Calculated properties

Q: What does GGA-PBEsol give for Nb substituting for Co in delafossite PdCoO2 (R-3m) (25% Nb) (remark: doubtful: the average over energy may be far from the value at the Fermi level itself, and can even change the other way)?
A: The density of states N(E) averaged over approximately EF ± 0.4 eV is 0.489 states/eV per atom.